{"formula": "LaBiAl₂O₆", "sg": "Imm2", "xc": "r2SCAN meta-GGA", "electrons per atom (filled shells, Bi 6p)": 1.3, "band centre from the valence band top (filled shells, Bi 6p) [eV]": -3.37, "electrons per atom (filled shells, Al 3p)": 0.7, "band centre from the valence band top (filled shells, Al 3p) [eV]": -4.11, "electrons per atom (filled shells, O 2p)": 5.0, "band centre from the valence band top (filled shells, O 2p) [eV]": -2.32}